Calculated properties

We ran PBEsol on Zn substituting for Ni in Ca4Ni (R-3m) (1 in 7) and found that its D(E) averaged from about 0.4 eV below to about 0.4 eV above EF is 0.770 states/eV per atom.

We ran r²SCAN on the (10-10) facet of Ag3InMg2 (P-3m1, No. 164) (8.1 Å thick layer) (remark: doubtful) and found that its work function φ is 3.77 eV.

When a neutral Ga vacancy (site 2 of 6) in Ga6Al2NP7 (Pm) (32-atom cell) is calculated with HSE06, the calculated ε(lowest unoccupied) − ε(highest occupied) is 0.000 eV.

When Se4SnZn2 (P-42m, No. 111) is calculated with WC, the calculated largest gap near EF is 0.434 eV and the calculated ε(lowest unoccupied) − ε(highest occupied) is 0.434 eV.

When a Cl_O center (next to 2 Ta) in Ba3O9Ta2Ti (P-3m1, No. 164) (1-in-27 replacement) is calculated with r²SCAN, the D(E) averaged from about 0.4 eV below to about 0.4 eV above EF is 0.268 states/eV per atom.

We ran HSE06 on Ge2Mn2Zr (I4/mmm, No. 139) (remark: doubtful: it includes the strain energy of another functional's geometry) and found that its ΔEf is -0.26 eV atom⁻¹.

We ran PBEsol on a C_B center in B6Y (Pm-3m, No. 221) (1-in-24 replacement) and found that its substitution energy E_sub is 1.21 eV.

When a V_Cu^× center in CaCuSb (P63/mmc, No. 194) (24 atoms/cell) is calculated with PBEsol, the D(E) averaged from about 0.4 eV below to about 0.4 eV above EF is 0.190 states/eV per atom.

When the (010) facet of BrHK2S (P21/m, No. 11) (12.0 Å thick layer) is calculated with HSE12s, the CBM depth below vacuum is 1.52 eV.

We ran r2SCAN+D3(BJ)-ATM on the (100) facet of CTi2 (Pnma, No. 62) (5.0 Å thick layer) and found that its surface formation energy is 2.93 J m⁻².

We ran LDA on the (101) facet of Mg5Y (P4/mmm, No. 123) (13.3 Å thick layer) and found that its surface formation energy is 0.96 J m⁻².

We ran r²SCAN on AgS2Y (P-421m, No. 113) and found that its average volume per atom is 21.9 Å³ per atom.